Mn2Ga5 (P4/mbm, No. 127), +3.6% biaxial strain in the (110) plane, other dimensions held by GGA-PBEsol (remark: doubtful) -> E_strain 30.21 meV per atom
Pb6SSeTe4 (Cm, No. 8), -3% biaxial strain in the (100) plane, other dimensions held by r²SCAN+rVV10 -> E_strain 25.25 meV per atom, half-trace of the in-plane stress tensor (compression negative) -4.723 GPa
BaZrPd2Sb2 (P-3m1), -3% biaxial strain in the (0001) plane by MACE-MPA-0 (machine-learned potential) -> E_strain 21.08 meV per atom, half-trace of the in-plane stress tensor (compression negative) -4.550 GPa
CuInBr4 (C2/m), +2.4% biaxial strain in the (100) plane by PET-MAD-S 1.6+D3(BJ) (machine-learned potential) -> E_strain 6.422 meV per atom, half-trace of the in-plane stress tensor (compression negative) 1.577 GPa